Calculated properties

compound; space group; theory; result
UTl3Ge2Se6; C2/m; r²SCAN+rVV10; "average Bader volume per Tl atom 30.2 Å³; average Bader volume per U atom 20.0 Å³; average Bader volume per Ge atom 18.4 Å³; average Bader volume per Se atom 30.1 Å³"
LaCuTa2O7Cl; P4/mmm; r²SCAN; "average Bader volume per La atom 17.0 Å³; average Bader volume per Cu atom 11.2 Å³; average Bader volume per Ta atom 9.4 Å³; average Bader volume per O atom 14.1 Å³; average Bader volume per Cl atom 29.8 Å³"